First-principles data

According to r²SCAN+rVV10, GaN(0001) with 75% of the surface Ga atoms terminated by OH and 25% by H₂O, after adsorption of 5.7 HCl/nm² (periodic surface cell, 1.05 nm² in area) (remark: a rebuilt layer, which a real surface needn't reach; from a provisional projection; the polar slab has an unscreened field; the starting surface has a lower form) has a mean ICOHP of the intact back bonds to N before the modification (lifted surface Ga bonded to 1 Cl of the added atoms) of -5.64 eV and a mean ICOHP of the intact back bonds to N after the modification (lifted surface Ga bonded to 1 Cl of the added atoms) of -4.25 eV. According to transition-state theory on r²SCAN+rVV10, (ethylcyclopentadienyl)(pyrrolyl)ruthenium adsorbed on a full inhibitor layer of acetylacetone (enol) (bound by Hacac + NH2* → C5H7O2* + NH3; 3.4 per nm²) on amorphous Si₃N₄ film surface with NH₂ and NH site densities of 4.3 and 4.3 nm⁻², respectively (in-plane cell area 1.16 nm², pressure of the gas 10 Pa) (remark: not checked against measurements; one patch of a glass that a learned potential made; the slab has a lower form; with estimated vibrations) has a log10 of the equilibrium fractional coverage by the intact molecule, ignoring reactions (250 °C) of -7.8.